## loss of one H atom from adsorbed COOH to the Ru(0001) surface, leaving CO2* and H*, at an oxygen precoverage of 11.8 atoms per nm², 1.02 nm² cell
harmonic transition-state theory on RPBE//rev-vdW-DF2 results
200 °C forward rate constant, log10(k/s⁻¹): -1.2
300 °C forward rate constant, log10(k/s⁻¹): 1.2
400 °C forward rate constant, log10(k/s⁻¹): 3.0
base-10 logarithm of the per-site reverse rate constant in s⁻¹ at 300 °C and unit coverages: -8.6

## (001) silicon with HfO2 over an interlayer of SiO2, Si atom (bonded to 1 H at 1.55 Å, 2 O at 1.71 to 1.73 Å and 2 Si at 2.36 to 2.43 Å; bonded to the added H; 0.3 Å into the Si from the Si/SiO2 interface at the channel's upper face) at interstitial H (charge -1; 0.4 Å into the Si from the Si/SiO2 interface at the channel's upper face) in a stack
PBEsol ΔSCF on HSE06 geometries results
remark: atoms' shifts narrowly missed their lab check; one small model of the interface; the frozen core made Si's shifts 12% too large in test molecules
BE(Si 2p) − mean BE(Si 2p inside defect-free Si): 0.79 eV
initial-state contribution to the Si 2p core-level shift relative to the mean line position inside the defect-free Si: 0.23 eV
total minus initial-state Si 2p binding energy shift, both relative to the interior average of the defect-free Si: 0.56 eV

## zinc-blende Si0.5Ge0.5, O_i-H_i associate, an ordered alloy, charge -1, Cs symmetry, local vibrational mode: the 2nd highest of 8, shared by the defect's O and H
PBEsol at r2SCAN's lattice results
harmonic vibrational frequency (64-site supercell, single k-point): 887 1/cm

## H interstitial defect in amorphous InGaZnO4, cooling rate = 3 K/ps, 168-atom sample no. 1, Fermi level at the conduction band minimum, against ½H2
DD-PBE0 results
remark: a learned potential made the glass; not checked against measurements; includes a lasting rearrangement of the glass
ΔE_f of OH adjacent to two trapped electrons at its lowest-energy site (q = -1): -0.14 eV

## NH/C54-TiSi2(131) adlayer (Si/Ti-terminated substrate, axes a < b < c), 1.11 nm² cell
RPBE//rev-vdW-DF2 results
remark: not checked against measurements; the surface itself rearranges
E_f per adsorbate at 10.9 nm⁻² (average, referenced to NH3(g) and H2(g)): -0.13 eV
E_f per adsorbate at 12.7 nm⁻² (average, referenced to NH3(g) and H2(g)): -0.05 eV
E_f per adsorbate at 14.5 nm⁻² (average, referenced to NH3(g) and H2(g)): 0.06 eV
E_f per adsorbate at 16.3 nm⁻² (average, referenced to NH3(g) and H2(g)): 0.15 eV

## hydroxylated α-quartz SiO2(0001) (9.7 geminal silanols/nm²), etch step (*O)SiF3 + H2(g) → *OH + SiHF3(g) (H2 breaking the last Si-O back bond; once the site has reacted with 1 HF), 1.44 nm² cell
HSE06-D3(BJ)//r2SCAN+rVV10 results
remark: r2SCAN+rVV10 missed its lab check on barriers
E_a (from the adsorbed state): 2.11 eV
E(TS) − E(separated reactants): 2.00 eV
energy barrier for the back reaction from the adsorbed product complex: 1.47 eV

## gaseous Co(CO)2(NO)(NH3), name: amminedicarbonyl(nitrosyl)cobalt
B2GP-PLYP-D3(BJ)//ωB97X-D3(BJ) results
remark: not checked against measurements; the ion is at best metastable
adiabatic electron affinity (AEA): -0.14 eV
vertical detachment energy (VDE) of the anion: 0.53 eV

## m-ZrO2, point defect Re_Zr, net spin 2 μB at charge -1 and 1 μB at charge -2, in a metastable form at charge -2
DD-r2SCAN results
remark: one charge is never the lowest (negative U); a lower electronic state was found; such values missed their lab check
vertical optical ionization energy, electron to the conduction band, initial charge state -2: 1.91 eV

## BH2N(C(CH3)(NCH3))(CH3) on Rh(111)
detailed balance with unit sticking on optB88-vdW//rev-vdW-DF2 results
remark: the same calculation in rev-vdW-DF2 missed its lab check on binding energies
lg(k_des/s⁻¹) at T = 200 °C: -9.1
lg(k_des/s⁻¹) at T = 300 °C: -4.1
lg(k_des/s⁻¹) at T = 400 °C: -0.6

## Si3N4, nitrogen recoil atom, β-Si3N4 structure, off the threefold axes, bonded to 3 Si, 182-atom cell at 0 K, kicked about 3° off the line of one of its bonds, away from that neighbour, 54° from pointing at a bonded neighbour, 93° from the c axis, on a line that passes 0.2 Å from the N atom 4.2 Å ahead, one trajectory after a recoil of 20.6 eV
r2SCAN meta-GGA results
remark: not checked against measurements
maximum potential energy along the trajectory relative to the perfect crystal: 16.55 eV

## amorphous In-Ga-Zn oxide (In:Ga:Zn = 10:1:1), O atom (bonded to 4 In; 3.74 Å from the defect) at an O vacancy holding two H (charge +2; as one H on metal and a hydroxyl; the missing O was bonded to 3 In; nearest metals In at 1.8 Å, In at 2.3 Å, In at 2.3 Å, In at 3.2 Å and In at 3.6 Å)
HSE06 on r2SCAN geometries results
remark: such values missed their lab check; a learned potential made the glass
C_Q(¹⁷O): 2.86 MHz

## gas-phase reaction Ru(EtCp)Me(CO)2 + SiH4 → Ru(EtCp)H(CO)2 + SiH3Me
PBE0-D3(BJ) results
remark: not checked against measurements; oxidative addition wasn't searched
ΔH‡ (298 K), one step, relative to separated reactants: 204.8 kJ mol⁻¹
ΔS^‡ of the elementary step at 298 K and 1 bar, vs. separated reactants: -140 J/(mol K)